Calculated properties

Si2TaTi [P2/m, no. 10] was studied in PET-OMat-S (machine-learned potential) (remark: without LO-TO splitting), where its highest-frequency Γ mode without LO–TO splitting equals 363 1/cm.
MgAgAs-type GePtTi (+3% biaxial strain in the (110) plane, other dimensions held) was studied in r2SCAN (remark: without LO-TO splitting), where its highest-frequency Γ mode without LO–TO splitting equals 225 1/cm.
GeLi2Se4Zn [I-42m, no. 121] was studied in PBEsol (remark: without LO-TO splitting), where its highest-frequency Γ mode without LO–TO splitting equals 375 1/cm.
Within SevenNet-0 (machine-learned potential), O6ScSr2Ta [P4/mmm, no. 123] (remark: without LO-TO splitting) is found to have a highest-frequency Γ mode without LO–TO splitting of 815 1/cm.
Within r2SCAN, Au2CuNiSn2 [Immm, no. 71] (+2.25% uniaxial strain along [001]) (remark: without LO-TO splitting) is found to have a highest-frequency Γ mode without LO–TO splitting of 181 1/cm.
Within MACE-MPA-0 (machine-learned potential), ordered Mg0.6Zn0.4Se [C2/m, no. 12] (remark: without LO-TO splitting) is found to have a highest-frequency Γ mode without LO–TO splitting of 249 1/cm.
RhV [Cmmm, no. 65] (-0.8% uniaxial strain along [001]) was studied in r2SCAN (remark: without LO-TO splitting), where its highest-frequency Γ mode without LO–TO splitting equals 323 1/cm.
BeCd3S2Te2 [R3m, no. 160] was studied in r2SCAN (remark: without LO-TO splitting), where its highest-frequency Γ mode without LO–TO splitting equals 575 1/cm.